(110)-oriented CaPtSi surface [P213, no. 198], slab: large
functional: BEEF-vdW, on RPBE's structures
adsorption energy ΔE_ads of CO calculated with the BEEF-vdW functional: -1.06 eV

(001)-oriented CsRuIr2As3 surface [C2, no. 5]
functional: BEEF-vdW, on RPBE's structures
remark: relaxed again to a volume 8% larger than its try's
adsorption energy ΔE_ads of CO calculated with the BEEF-vdW functional: -0.30 eV